Calculated properties

| Crystal | Symmetry | Method | DOS at the Fermi level [per eV per atom] |
|---|---|---|---|
| BaTl2 | P63/mmc | DFT-r2SCAN | 0.12 |
| Ag2AsS3 | Imm2, no. 44 | DFT-r2SCAN | 0.25 |